DFT results

Calculations on Sr2AlV2O9 in No. 11 with r²SCAN+U yield a density of 3.98 g/cm³ and an energy above competing phases of 75 meV/atom. With r²SCAN, we obtain for rock-salt SrTe in Fm-3m a density of 4.74 g/cm³, an energy above competing phases of -338 meV/atom and a cohesive energy of 4.07 eV/atom. In experiments on it, the density is 4.83 g/cm³ (rock-salt) and the cohesive energy is 660 kJ/mol (heats of formation). Calculations on SrRu2As2 in I4/mmm with HSE06 yield a density of 7.52 g/cm³ and an energy above competing phases of -138 meV/atom. With r²SCAN, we obtain for Fe3Co2Si3 in P63/mcm a density of 6.90 g/cm³, an energy above competing phases of 61 meV/atom, a cohesive energy of 4.98 eV/atom and a states at Fermi level of 0.44 per eV per atom. With r²SCAN, we obtain for NaNb12C9S6 in No. 162 a density of 5.84 g/cm³, an energy above competing phases of 2 meV/atom, a cohesive energy of 6.78 eV/atom and a states at Fermi level of 0.10 per eV per atom. Calculations on BaY2Hf4Se12 in No. 162 with r²SCAN+rVV10 yield a density of 6.00 g/cm³, an energy above competing phases of 47 meV/atom and a cohesive energy of 5.47 eV/atom. With r²SCAN, we obtain for ordered Cs0.25K0.25Li0.5MnAs in No. 99 a density of 4.26 g/cm³, an energy above competing phases of 10 meV/atom and a cohesive energy of 3.11 eV/atom. Calculations on NaTa2Si4N8 in No. 58 with r²SCAN yield a density of 6.06 g/cm³, an energy above competing phases of 87 meV/atom, a cohesive energy of 6.12 eV/atom and a states at Fermi level of 0.13 per eV per atom.